Simulation summary

PET-OMat-S (machine-learned potential) predicts that a (010)-oriented AlAuC2N4 surface [C2/m, #12] (4.8 Å thin film) has a surface energy per unit area of 0.21 J/m².

MACE-MPA-0 (machine-learned potential) gives a (11-20)-oriented CdMgSSe surface [P3m1, #156] (8.3 Å thin film) a surface energy per unit area of 0.32 J/m².